Computed values

| Compound | Space group | Functional | Remark | Result |
|---|---|---|---|---|
| Nb2CN | Pmmm | WC | - | density of states within about 0.4 eV of the Fermi level 0.425 states/eV per atom |
| BaAl2TiO6 | R32 | DFT (PBE) | - | mean electron mass 1.04 m_e |
| SrCo₃O₄ | Pm3̄m | DFT (PBEsol) | - | net moment 1.12 μB/atom |
| Sn₂SeTe₃ | Pm | PW91 | doubtful | density of states within about 0.2 eV of the Fermi level 0.199 states/eV per atom |